Calculations on Ba2 Ca1 Ru1 Sb3 [#1] (compare: mixture) with DFT-LDA yield a LDA equilibrium volume of 30.50 A^3/atom and an energy of formation ΔEf (DFT-LDA) of -0.821 eV atom⁻¹.

With DFT-LDA, we obtain for Hf1 Se4 Zr2 [#58] (compare: mixture) a LDA equilibrium volume of 21.11 A^3/atom and an energy of formation ΔEf (DFT-LDA) of -1.394 eV atom⁻¹.